Calculated properties

With PBEsol, we obtain for PbPd2Y2 (P4/mbm) (in the unit cell of Lu2Pd2Pb) a mean distance to the closest neighbouring atom of 2.818 Å and an average of the 6 shortest interatomic distances from the Y site of 2.884 Å.